alpha-cristobalite SiO2 (101) surface carrying 4.9 × 10¹⁴ single silanols/cm², band of the Zn-O stretch of OH bonded to Zn (mixed with the Zn-O stretch of O bonded to Si and Zn; motion of the slab's own bonds; one mode per cell) at the reacting site before the step Zn-O-H* + Hf(NMe2)4 → Zn-O-Hf(NMe2)3* + HNMe2 (earlier: ZnMe2 binds at O-H and loses Me as CH4, then H2O replaces the grafted group's Me with OH, releasing CH4), supercell cross-section 1.6 nm²; GGA-PBEsol (remark: such values missed their lab check in r2SCAN+rVV10; less sure, as it couples to atoms that were held); harmonic frequency ω 651 cm^-1
otherwise H-passivated Si(001)-(2×1) surface, band of the Ge-B stretch of BH2 bonded to Ge and Si (mixed with the bend of SiH bonded to B and two Si; skeletal bend at SiH bonded to B and two Si; the lower in wavenumber of 2 such; one mode per cell) at the reacting site after the step BH3(g) → BH2* + H* (at the two atoms of one dimer (bare Si and bare Ge)), supercell cross-section 2.4 nm²; r²SCAN+rVV10 (remark: other bonds also changed, which the equation doesn't show; the product may have lower forms); harmonic frequency ω 536 cm^-1